Computed values

Within r2SCAN meta-GGA, TiCoAl (space group I4mm) (-1% uniaxial strain along [001]) is found to have an electron-phonon resistivity at 300 K of 51.1 uOhm cm.
Within GGA-PBEsol, Nb2W2C3 (space group No. 160) is found to have an electron-phonon resistivity at 300 K of 45.5 uOhm cm.
Within GGA-PBEsol, Cu2Zn3 (space group No. 164) (with the lattice vectors of Cu2Al3) is found to have an electron-phonon resistivity at 300 K of 10.0 uOhm cm. In experiments on unstrained Cu0.4Zn0.6 (alloy, γ, I-43m), the resistivity is 12 μΩ cm (298 K, approximate, read from composition curve).
Within GGA-PBEsol, PdRh2Pt (space group I-4m2) is found to have an electron-phonon resistivity at 300 K of 9.1 uOhm cm.